With HSE06 on r2SCAN geometries, we obtain for a Ga atom (bonded to 4 O; 2.43 Å from the defect) at interstitial H (charge +1; as a hydroxyl; nearest metals Ga at 2.4 Å, Ga at 2.4 Å, Ga at 2.4 Å, Ga at 2.5 Å and Ga at 2.9 Å) in amorphous Ga-Zn oxide (Ga:Zn = 5:1) (remark: such values missed their lab check; a learned potential made the glass) a quadrupole coupling C_Q of ⁷¹Ga of -24.3 MHz.